Calculated properties

Q: What does r2SCAN+rVV10 give for Sc(0001)/ML phosphorene (remark: the sheet didn't stay whole)?
A: The ideal work of separation (unrelaxed) is 3.67 J/m2, the vertical separation dz at the interface is 1.98 Å, the WF of the contact is 3.70 eV and the VL shift on addition of the two-dimensional layer is 0.922 eV.